First-principles data

AlLi5S4 (#11), Al-site Ge (Ge(Al)), 1 out of 4 by r2SCAN -> net μ_spin per cell 1 μB, maximum site-projected spin moment 0.199 μB
Au3InSc2 (#164), neutral missing Au atom (v(Au)) (next to 6 Au, 3 In and 5 Sc), supercell of 36 atoms by r2SCAN -> average nearest-neighbor outward relaxation at the defect site -0.062 Å, largest atomic shift in the host crystal 0.132 Å
Mg6NSi2 (#225), Mg-site Sn (Sn(Mg)), 1 out of 48 by optPBE-vdW -> N(E) within ~0.4 eV of EF 0.317 states/eV per atom
AuCsSe2Te (001) (#15), d_slab = 14.5 Å by PBEsol+D3 -> ionization potential 4.64 eV
BrCl3Ta (#71) by r²SCAN+D3(BJ) -> a-axis lattice constant 6.860 Å, lattice constant b 8.134 Å, c-axis lattice parameter 9.339 Å
La2NiO6Ti (11-20) (#148), d_slab = 11.1 Å by PBEsol (remark: not the ground state) -> net magnetization 0.20 μB/atom
Ag2CaSi2 (#139), neutral missing Ca atom (v(Ca)), 25-site supercell, all Δμ = 0 relative to the elemental phases by r2SCAN -> formation energy E_f 3.90 eV
Cr3Ge (#223), Ge-site Fe (Fe(Ge)), 1 out of 8 by SevenNet-l3i5 (machine-learned potential) -> substitutional energy 0.86 eV
TaGeTe4, Bi substituting for Ge in a sheet, 1 in 6 by BEEF-vdW (remark: doubtful: the cells may differ in a second way, such as a distortion that only some of them made, so their differences needn't come from the stated change) -> N(E) within ~0.4 eV of EF 0.345 states/eV per atom
Co2LaNSi (#63) by LDA -> net magnetization 0.17 μB/atom
Cd4SSe2Te (#121), Se-site Br (Br(Se)), 1 out of 8 by MACE-MPA-0+D3(BJ) (machine-learned potential) -> substitutional energy -0.08 eV
LaRuZn, (10-10) film, about 12 Å thick (on the ordered crystal's own axes) by HSE06 -> electron work function 2.82 eV